Computed values

Compound, Space group, Case, Theory, Theoretical band gap [eV], expt.
zirconium(IV) oxide(010) slab, C2/m, 7.4 Å thick, HISS+SOC, 5.91, bulk ZrO2 (phase not stated): band gap = 5.8 eV (indirect)